HSE gives antisite Pt on the Mg sublattice (Pt_Mg) in monoclinic Mg₂Pt₃O₈ (C2/m) a transition level ε(+/0) measured from the VBM of 1.20 eV, a transition level ε(+/0) measured down from the CBM of 1.84 eV, a transition level ε(0/2−) measured from the VBM of 2.46 eV, a transition level ε(0/2−) measured down from the CBM of 0.59 eV, a transition level ε(2−/3−) measured from the VBM of 2.74 eV and a transition level ε(2−/3−) measured down from the CBM of 0.30 eV.
HSE predicts that S on O's site in ZrOS (P213) (remark: further charges may be stable) has a transition level ε(4+/2+) measured from the VBM of 0.48 eV, a transition level ε(4+/2+) measured down from the CBM of 3.06 eV, a transition level ε(2+/0) measured from the VBM of 0.86 eV and a transition level ε(2+/0) measured down from the CBM of 2.68 eV.